compound  symmetry  method  result
Ga6NP4As  R3  MACE-MPA-0+D3(BJ) (machine-learned potential)  Voigt–Reuss–Hill shear modulus 39.45 GPa; isotropic Young's modulus in the Voigt–Reuss–Hill (VRH) scheme 101.4 GPa; c11 136.9 GPa; c12 57.60 GPa; c13 38.66 GPa; c33 166.1 GPa
Ca2MgAl2Se6  P1  PBEsol  Voigt–Reuss–Hill shear modulus 10.29 GPa; isotropic Young's modulus in the Voigt–Reuss–Hill (VRH) scheme 27.23 GPa; max. Γ phonon freq. (computed cell) 391.0 cm⁻¹; Voigt-Reuss-Hill Poisson ratio ν_VRH 0.324; polycrystalline longitudinal sound velocity 3.470 km s⁻¹; transverse sound velocity v_t of the polycrystalline aggregate 1.772 km s⁻¹